DFT results

1. BiSbTe3, freestanding sheet, strained +0.8% along both in-plane axes: PBEsol+D3(BJ) IP 5.02 eV
2. GeBiSbTe4, sheet, +2.4% biaxial strain in its plane: PBE (remark: doubtful) IP 5.36 eV
3. PbI2, sheet, -1% biaxial strain in its plane: PBE IP 6.41 eV
4. SnSSe, freestanding sheet, strained +6% along both in-plane axes: HSE06@PBE (remark: doubtful) IP 7.03 eV
5. MoTe2, sheet: PBEsol IP 4.94 eV
6. Sn2SSe3, freestanding sheet: MS2 IP 6.29 eV
7. CaCdCl4, freestanding sheet, uniaxially strained in-plane by -3%, normal to a shortest lattice vector: PBE IP 8.07 eV
8. ZrPtS2Se2, sheet: r²SCAN IP 5.94 eV
9. Ga4Se3Te3, sheet: PBE (remark: doubtful) IP 4.93 eV
10. MoW3S2Se6, freestanding sheet, strained +1% along both in-plane axes: PBE (remark: doubtful) IP 5.44 eV
11. molybdenum diselenide (MoSe2), freestanding sheet, uniaxially strained in-plane by -1.2%, normal to a shortest lattice vector: HSE03 IP 5.58 eV
12. germanium monotelluride (GeTe), freestanding sheet: WC IP 4.65 eV
13. aluminum nitride (AlN), freestanding sheet: PBEsol IP 5.41 eV
14. InGe2SbS5, freestanding sheet: RPBE (remark: doubtful) IP 5.93 eV
15. VReS4, freestanding sheet, keeping the MoReS4 lattice: r²SCAN IP 5.71 eV
16. InSbSeTe2, sheet: HSE03 (remark: doubtful) IP 5.21 eV
17. WTiMoS6, freestanding sheet, uniaxially strained in-plane by -0.5%, normal to a shortest lattice vector: PBE IP 6.12 eV
18. Sb2SeTe2, sheet, +2.25% biaxial strain in its plane: HSE06@PBE (remark: doubtful) IP 5.78 eV
19. Ga3N3H2, freestanding sheet: PBEsol (remark: doubtful) IP 2.12 eV
20. hafnium nitride bromide (HfNBr), freestanding sheet, strained +3% along both in-plane axes: PBE0@PBE IP 7.34 eV
21. VSeTe, freestanding sheet, uniaxial strain εxx = +1%, x ∥ shortest lattice vector: r²SCAN+rVV10 IP 5.56 eV
22. WMoS2Se2, sheet: PBEsol+SOC IP 5.35 eV
23. ZrSSe, freestanding sheet: vdW-DF-C09 (remark: doubtful) IP 6.69 eV
24. InGaS3, freestanding sheet, keeping the InGaSe3 lattice: PBE (remark: doubtful) IP 7.06 eV